First-principles data

At the transition-state theory on rev-vdW-DF2//r2SCAN+rVV10 level, the reaction N-H* + ZnMe2 → N-ZnMe* + CH4 (first ligand exchange) on β-Si$_3$N$_4$(0001) functionalized with 6.0 NH$_2$ and 6.0 NH per square nanometer (simulation box cross-sectional area: 1.50 nm2) (remark: r2SCAN+rVV10 missed its lab check on barriers) shows a log10 of the rate constant of crossing the barrier in s⁻¹ (from the adsorbed state, 300 °C) of 1.6 and a log10 of the rate constant of crossing the barrier in s⁻¹ (from the adsorbed state, 400 °C) of 3.2. At the transition-state theory on HSE06-D3(BJ)//r2SCAN+rVV10 with a ωB97M-V cluster correction level, the etch step (*Ge)SiF3 → *GeF + SiF2(g) (SiF2 leaving) on Ge(111) with a monolayer of H (one on each outermost Ge atom) (simulation box with 1.25 nm² in-plane area) (remark: r2SCAN+rVV10 missed its lab check on barriers; the products lie above the transition state; the saddle may be that of another motion) shows a log10 of the rate constant of crossing the barrier in s⁻¹ (25 °C) of -28.6, a log10 of the rate constant of crossing the barrier in s⁻¹ (250 °C) of -10.1 and a log10 of the rate constant of crossing the barrier in s⁻¹ (600 °C) of -0.3.